Relaxed structures from a DFT study of the aqueous cleavage of the Y-O bond of YCl2(H2O)-OY(OH)2(H2O) (a cluster model of Y2O3) by water; 3 further explicit waters, hydrolysis

They can include metastable forms and fragments. Learned potentials proposed many of the starting structures.

The reactants' complex (2 Cl, 14 H, 9 O and 2 Y atoms, singlet), relaxed in B3LYP-D4 in a continuum of water:
27
pbc="F F F"
O -2.331 2.747 1.669
Y 1.639 -0.381 -0.084
O 0.104 -1.201 -1.827
O 1.398 1.433 -1.34
O 0.109 0.535 1.328
Y -2.06 0.516 0.715
O -1.131 1.78 -1.051
Cl -4.419 0.799 -0.502
Cl -2.898 -0.186 3.126
O 0.583 -2.417 0.752
O -1.794 -1.551 -0.039
O 3.056 -1.738 -1.502
O 3.346 -0.135 1.15
H -2.264 2.873 2.629
H -0.744 -1.364 -1.312
H -0.114 1.697 -1.208
H 1.895 2.234 -1.119
H 0.263 0.333 2.262
H -0.108 -0.519 -2.482
H 0.669 -2.54 1.709
H -0.393 -2.239 0.581
H -2.531 -2.149 -0.223
H -1.81 3.464 1.273
H 4.017 -1.605 -1.519
H 2.796 -1.932 -2.417
H 4.277 -0.263 1.357
H -1.553 1.808 -1.922
